Simulation summary

r2SCAN predicts that the hcp Ru(0001) / 7 atomic planes of hcp Ti(0001) / hcp Ru(0001) junction (stacking sequence from the bottom, 16:13:16 surface-cell match, coherency strain at most 1.5%, relative azimuthal rotation of close-packed rows between neighbours 14° then 14°) (remark: an idealized interface) has an interfacial separation between Ti and the underlying Ru of 2.15 Å and a shortest Ru–Ti distance across the interface between the lower Ru and the Ti layer of 2.30 Å.
rev-vdW-DF2//r2SCAN+rVV10 predicts that the reaction HfCp(NMe2)3 → Hf(C5H5)(NMe2)2* + NMe2* (opening one of the surface's Si-N bonds; HfCp(NMe2)3 = (cyclopentadienyl)tris(dimethylamido)hafnium) on a-Si3N4 (F: 4.3 nm⁻², NH: 4.3 nm⁻²) (1.16 nm² supercell) (remark: r2SCAN+rVV10 missed its lab check on barriers; a higher saddle may lie on the way; crowded by its periodic images; its edge-sharing tetrahedra may be unusually reactive; one patch of a glass that a learned potential made; the adsorbed molecule has a nearly broken bond; the saddle covers only part of the step; the slab has a lower form) has an activation energy from the adsorbed state of 0.27 eV.
r2SCAN+rVV10 predicts that a wurtzite-type AlN(0001) capacitor with N-terminated TiN(111) electrodes at zero bias (single-domain slab with 8 cation planes, TiN in the NaCl structure strained to fit it, atomically abrupt interfaces) (remark: this method missed its lab check; an electrode reconstructed; sensitive to the k-mesh; includes any change in the interface's bonding) has a change in electron barrier height on polarisation reversal (pointing away from the electrode minus towards it) of -0.40 eV, a Φn(P away from electrode) − Φn(P toward electrode), scaled to a thick film of -0.40 eV and an eff. screening length of -0.013 Å.
ωB97M-V/SMD//B3LYP-D4 gives the NH3-assisted hydrolysis of the Si–Si bond in the silicon cluster model Si(OH)3-SiH3 in aqueous solution (associative pathway, 3 additional explicit waters, etchant concentration 1 mol/L) (remark: this method missed its lab check) a ΔG‡ component at 25 °C from the electronic energy in vacuum of -19.5 kJ mol⁻¹, an implicit-solvent correction to the activation free energy at 25 °C of 10.8 kJ mol⁻¹, a ZPE correction to the activation free energy at 25 °C of 12.6 kJ mol⁻¹, a thermal enthalpy component of the free energy barrier at 25 °C of -4.8 kJ mol⁻¹ and a -TΔS term in the Gibbs free energy barrier at 25 °C of 63.9 kJ mol⁻¹.